Simulation summary

m-zirconium dioxide, Ge(Zr)–La(Zr) complex, global-minimum configuration found for each charge state / DFT-HSE06 (remark: the pair may not be bound; not checked against measurements) / algebraically smallest eigenvalue of P_ij, the elastic dipole tensor, in the -3 charge state with E_F at the valence-band edge (positive if the crystal expands) 26.5 eV / intermediate principal value of the elastic dipole tensor (positive = expansive) for charge state -3, Fermi level at the VBM 28.8 eV / largest principal value of the elastic dipole tensor in charge state -3 with the Fermi level at the VBM (positive for lattice expansion) 39.3 eV
gallium(III) nitride, Li(Ga)–Be(i) complex, global-minimum configuration found for each charge state / DFT-HSE06 (remark: not checked against measurements) / algebraically smallest eigenvalue of P_ij, the elastic dipole tensor, in the +1 charge state with E_F at the valence-band edge (positive if the crystal expands) -1.1 eV / intermediate principal value of the elastic dipole tensor (positive = expansive) for charge state +1, Fermi level at the VBM 1.0 eV / largest principal value of the elastic dipole tensor in charge state +1 with the Fermi level at the VBM (positive for lattice expansion) 9.0 eV
CuAu-I ordered InGaAs2 in P-4m2, Sb on Ga's site, an ordered alloy, in its lowest form at each charge / DFT-r2SCAN (remark: not checked against measurements) / algebraically smallest eigenvalue of P_ij, the elastic dipole tensor, in the +2 charge state with E_F at the valence-band edge (positive if the crystal expands) 4.3 eV / intermediate principal value of the elastic dipole tensor (positive = expansive) for charge state +2, Fermi level at the VBM 9.3 eV / largest principal value of the elastic dipole tensor in charge state +2 with the Fermi level at the VBM (positive for lattice expansion) 9.3 eV
rutile stannic oxide in P4_2/mnm, Al(Sn)–In(Sn) complex, global-minimum configuration found for each charge state / DFT-HSE06 (remark: the pair may not be bound; not checked against measurements) / algebraically smallest eigenvalue of P_ij, the elastic dipole tensor, in the -2 charge state with E_F at the valence-band edge (positive if the crystal expands) -5.8 eV / intermediate principal value of the elastic dipole tensor (positive = expansive) for charge state -2, Fermi level at the VBM -3.6 eV / largest principal value of the elastic dipole tensor in charge state -2 with the Fermi level at the VBM (positive for lattice expansion) -0.8 eV
low quartz (silicon dioxide), C(Si)–K(i) complex, global-minimum configuration found for each charge state / DD-r2SCAN (remark: the supercell may bias an open shell's anisotropy; not checked against measurements) / minimum principal component of the elastic dipole tensor for q = 0 (positive = expansive) -4.3 eV / median of the three elastic dipole tensor eigenvalues for the defect with charge 0 (positive when the crystal tends to expand) 7.0 eV / largest principal value of the elastic dipole tensor in charge state 0 (positive for lattice expansion) 17.1 eV
zinc(II) oxide, Na(Zn)–S(O) complex, global-minimum configuration found for each charge state / DD-r2SCAN (remark: not checked against measurements) / algebraically smallest eigenvalue of P_ij, the elastic dipole tensor, in the +3 charge state with E_F at the valence-band edge (positive if the crystal expands) 23.3 eV / intermediate principal value of the elastic dipole tensor (positive = expansive) for charge state +3, Fermi level at the VBM 26.3 eV / largest principal value of the elastic dipole tensor in charge state +3 with the Fermi level at the VBM (positive for lattice expansion) 28.3 eV
theta-Al2O3 in C2/m, F on O's site next to Mg on Al's site, in its lowest form at each charge / DFT-HSE06 (remark: not checked against measurements) / minimum principal component of the elastic dipole tensor for q = 0 (positive = expansive) 5.3 eV / median of the three elastic dipole tensor eigenvalues for the defect with charge 0 (positive when the crystal tends to expand) 7.2 eV / largest principal value of the elastic dipole tensor in charge state 0 (positive for lattice expansion) 9.3 eV
rhombohedral perovskite LAO, Ga(i), lowest-energy structure on the migration pathway / DFT-HSE06 (remark: rough, as the host's stress is far from linear; a rival form or path lies close; not checked against measurements) / algebraically smallest eigenvalue of P_ij, the elastic dipole tensor, in the +3 charge state with E_F at the valence-band edge (positive if the crystal expands) 17.2 eV / intermediate principal value of the elastic dipole tensor (positive = expansive) for charge state +3, Fermi level at the VBM 20.1 eV / largest principal value of the elastic dipole tensor in charge state +3 with the Fermi level at the VBM (positive for lattice expansion) 42.0 eV
wurtzite AlN in P63mc, C on N's site next to Zn on Al's site, in its lowest form at each charge / DFT-HSE06 (remark: the pair may not be bound; not checked against measurements) / algebraically smallest eigenvalue of P_ij, the elastic dipole tensor, in the -2 charge state with E_F at the valence-band edge (positive if the crystal expands) -2.4 eV / intermediate principal value of the elastic dipole tensor (positive = expansive) for charge state -2, Fermi level at the VBM 20.3 eV / largest principal value of the elastic dipole tensor in charge state -2 with the Fermi level at the VBM (positive for lattice expansion) 20.3 eV
ordered Hf0.5Zr0.5O2 in Pc, N(O)–Y(Zr) complex, ordered alloy, lowest-energy configuration for each charge state / DFT-r2SCAN (remark: not checked against measurements) / algebraically smallest eigenvalue of P_ij, the elastic dipole tensor, in the +2 charge state with E_F at the valence-band edge (positive if the crystal expands) 10.0 eV / intermediate principal value of the elastic dipole tensor (positive = expansive) for charge state +2, Fermi level at the VBM 17.8 eV / largest principal value of the elastic dipole tensor in charge state +2 with the Fermi level at the VBM (positive for lattice expansion) 20.2 eV
monoclinic gallium(III) oxide, Zr(Ga)–H(i) complex, global-minimum configuration found for each charge state / DD-r2SCAN (remark: the pair may not be bound; not checked against measurements) / algebraically smallest eigenvalue of P_ij, the elastic dipole tensor, in the +2 charge state with E_F at the valence-band edge (positive if the crystal expands) 12.6 eV / intermediate principal value of the elastic dipole tensor (positive = expansive) for charge state +2, Fermi level at the VBM 15.0 eV / largest principal value of the elastic dipole tensor in charge state +2 with the Fermi level at the VBM (positive for lattice expansion) 16.3 eV
silicon, Bi(Si)–Pt(Si) complex, global-minimum configuration found for each charge state / DFT-HSE06 (remark: the spin is unsure) / minimum principal component of the elastic dipole tensor for q = 0 (positive = expansive) 0.6 eV / median of the three elastic dipole tensor eigenvalues for the defect with charge 0 (positive when the crystal tends to expand) 7.8 eV / largest principal value of the elastic dipole tensor in charge state 0 (positive for lattice expansion) 17.0 eV
o-hafnia in Pca2_1, Si(Hf)–Ta(Hf) complex, global-minimum configuration found for each charge state / DFT-r2SCAN (remark: not checked against measurements) / algebraically smallest eigenvalue of P_ij, the elastic dipole tensor, in the -1 charge state with E_F at the valence-band edge (positive if the crystal expands) -4.2 eV / intermediate principal value of the elastic dipole tensor (positive = expansive) for charge state -1, Fermi level at the VBM 6.9 eV / largest principal value of the elastic dipole tensor in charge state -1 with the Fermi level at the VBM (positive for lattice expansion) 7.9 eV
cubic scandia, Ca(i), lowest-energy structure on the migration pathway / DFT-HSE06 (remark: not checked against measurements) / algebraically smallest eigenvalue of P_ij, the elastic dipole tensor, in the +2 charge state with E_F at the valence-band edge (positive if the crystal expands) 16.0 eV / intermediate principal value of the elastic dipole tensor (positive = expansive) for charge state +2, Fermi level at the VBM 16.3 eV / largest principal value of the elastic dipole tensor in charge state +2 with the Fermi level at the VBM (positive for lattice expansion) 16.3 eV
4H-silicon carbide, Mg(Si)–Mg(Si) complex, global-minimum configuration found for each charge state / DFT-r2SCAN (remark: the spin is unsure; not checked against measurements) / minimum principal component of the elastic dipole tensor for q = 0 (positive = expansive) 16.8 eV / median of the three elastic dipole tensor eigenvalues for the defect with charge 0 (positive when the crystal tends to expand) 20.7 eV / largest principal value of the elastic dipole tensor in charge state 0 (positive for lattice expansion) 25.1 eV
cadmium telluride, Na(Cd)–V(Cd) complex, global-minimum configuration found for each charge state / DFT-r2SCAN (remark: not checked against measurements) / algebraically smallest eigenvalue of P_ij, the elastic dipole tensor, in the -1 charge state with E_F at the valence-band edge (positive if the crystal expands) -9.6 eV / intermediate principal value of the elastic dipole tensor (positive = expansive) for charge state -1, Fermi level at the VBM -3.0 eV / largest principal value of the elastic dipole tensor in charge state -1 with the Fermi level at the VBM (positive for lattice expansion) -2.1 eV
sinoite (disilicon dinitride oxide), B(Si)–O(N) complex, global-minimum configuration found for each charge state / DD-r2SCAN (remark: the pair may not be bound; not checked against measurements) / algebraically smallest eigenvalue of P_ij, the elastic dipole tensor, in the -2 charge state with E_F at the valence-band edge (positive if the crystal expands) -14.2 eV / intermediate principal value of the elastic dipole tensor (positive = expansive) for charge state -2, Fermi level at the VBM 4.6 eV / largest principal value of the elastic dipole tensor in charge state -2 with the Fermi level at the VBM (positive for lattice expansion) 14.1 eV
hafnon (hafnium orthosilicate), Al(Si)–Ti(Hf) complex, global-minimum configuration found for each charge state / DFT-HSE06 (remark: not checked against measurements) / algebraically smallest eigenvalue of P_ij, the elastic dipole tensor, in the -1 charge state with E_F at the valence-band edge (positive if the crystal expands) -4.9 eV / intermediate principal value of the elastic dipole tensor (positive = expansive) for charge state -1, Fermi level at the VBM -4.5 eV / largest principal value of the elastic dipole tensor in charge state -1 with the Fermi level at the VBM (positive for lattice expansion) 5.2 eV
zinc-blende SiGe in F-43m, Ni on Si's site, an ordered alloy, in its lowest form at each charge / DD-r2SCAN (remark: the spin is unsure; not checked against measurements) / algebraically smallest eigenvalue of P_ij, the elastic dipole tensor, in the -1 charge state with E_F at the valence-band edge (positive if the crystal expands) -9.0 eV / intermediate principal value of the elastic dipole tensor (positive = expansive) for charge state -1, Fermi level at the VBM -3.0 eV / largest principal value of the elastic dipole tensor in charge state -1 with the Fermi level at the VBM (positive for lattice expansion) 4.4 eV
cubic indium(III) oxide, Hf(In)–N(O) complex, global-minimum configuration found for each charge state / DFT-r2SCAN (remark: not checked against measurements) / minimum principal component of the elastic dipole tensor for q = 0 (positive = expansive) -0.3 eV / median of the three elastic dipole tensor eigenvalues for the defect with charge 0 (positive when the crystal tends to expand) 0.1 eV / largest principal value of the elastic dipole tensor in charge state 0 (positive for lattice expansion) 1.2 eV
germanium, S(Ge)–F(i) complex, global-minimum configuration found for each charge state / DFT-HSE06 / algebraically smallest eigenvalue of P_ij, the elastic dipole tensor, in the -1 charge state with E_F at the valence-band edge (positive if the crystal expands) -1.6 eV / intermediate principal value of the elastic dipole tensor (positive = expansive) for charge state -1, Fermi level at the VBM 6.9 eV / largest principal value of the elastic dipole tensor in charge state -1 with the Fermi level at the VBM (positive for lattice expansion) 10.6 eV
gallium(III) arsenide, Ga(As)–Te(As) complex, global-minimum configuration found for each charge state / DFT-r2SCAN / minimum principal component of the elastic dipole tensor for q = 0 (positive = expansive) 3.5 eV / median of the three elastic dipole tensor eigenvalues for the defect with charge 0 (positive when the crystal tends to expand) 9.5 eV / largest principal value of the elastic dipole tensor in charge state 0 (positive for lattice expansion) 10.0 eV
zinc telluride, Bi(Zn), global-minimum configuration found for each charge state / DD-r2SCAN (remark: not checked against measurements) / minimum principal component of the elastic dipole tensor for q = 0 (positive = expansive) 6.9 eV / median of the three elastic dipole tensor eigenvalues for the defect with charge 0 (positive when the crystal tends to expand) 9.9 eV / largest principal value of the elastic dipole tensor in charge state 0 (positive for lattice expansion) 9.9 eV
bixbyite yttria, Ca(Y)–Si(Y) complex, global-minimum configuration found for each charge state / DFT-r2SCAN (remark: the pair may not be bound; not checked against measurements) / algebraically smallest eigenvalue of P_ij, the elastic dipole tensor, in the -2 charge state with E_F at the valence-band edge (positive if the crystal expands) -3.2 eV / intermediate principal value of the elastic dipole tensor (positive = expansive) for charge state -2, Fermi level at the VBM -1.3 eV / largest principal value of the elastic dipole tensor in charge state -2 with the Fermi level at the VBM (positive for lattice expansion) 14.0 eV